First-principles data

1. Ga₂NiMg (Cmcm, no. 63): r²SCAN mass density 6.06 g/cm³, energy above the lowest-energy combination of other phases -2 meV atom⁻¹, cohesive energy Ec 3.35 eV atom⁻¹, total density of states (TDOS) at EF 0.33 per eV per atom
2. SrAtF (P4/nmm, no. 129): r2SCAN+rVV10 mass density 6.23 g/cm³, energy above the lowest-energy combination of other phases -55 meV atom⁻¹